Formula	Space group	Theory	Remark	ΔHf [eV/atom]	lab value
silver gallium ditelluride	I-42d	BLYP+D4	-	-0.22	formation enthalpy -119.6 kJ/mol, or -0.3099 eV/atom (298 K, EMF)
TaAuAl	P-62m	SevenNet-0 (machine-learned potential)	-	-0.24	-
caesium tellurate	I4/mmm	r2SCAN+D3(BJ)	-	-1.50	-
LaHfAu2Ga2	P-6m2	HSE06	doubtful: it includes the strain energy of another functional's geometry	-0.72	-
magnesium thioaluminate	R-3m	vdW-DF3-opt2	-	-1.34	-
Nb2IrRh	P4/mmm	r2SCAN	-	-0.52	-
tantalum diarsenide	P6422	r2SCAN	-	-0.07	-
ordered YOI0.5Br0.5	C2/m	rVV10	-	-3.08	-
Pt3Se4Te2	P3m1	LDA	doubtful: it includes the strain energy of another functional's geometry	-0.37	-
NaSr2O6I	Fm-3m	HSE06	-	-1.79	-
D022 niobium trialuminide	-	HSE06	doubtful: it includes the strain energy of another functional's geometry	-0.53	-
Pt4Ag6LiAu	I4/mmm	r2SCAN	-	-0.09	-
MgNb2Rh3	P4/mmm	HSE06	-	-0.58	-
Ta2WCo	Fm-3m	SevenNet-0 (machine-learned potential)	-	-0.13	-
Cr3MoRu2	R-3m	WC	doubtful: it includes the strain energy of another functional's geometry	0.15	-
In7Sn3	C2/m	vdW-DF-cx	doubtful: it includes the strain energy of another functional's geometry	-0.01	-
RuRh2In2Ga	I4/mmm	MS-PBEl	-	-0.36	-
Ta2NbMoC3	R3m	SevenNet-l3i5 (machine-learned potential)	-	-0.40	-
MgY2Ag	P4/mmm	vdW-DF3-opt1	-	-0.23	-
FeNiP	P4/nmm	r2SCAN	-	-0.34	-
Ir2PtCuAl4	C222	HSE06	-	-0.94	-
TaNb2N3	Amm2	BLYP	doubtful: it includes the strain energy of another functional's geometry	-1.24	-
Ti2NSb	P63/mmc	LDA	-	-1.35	-
Sr4Ir4CdInSi2	I4mm	optB88-vdW	doubtful: it includes the strain energy of another functional's geometry	-0.52	-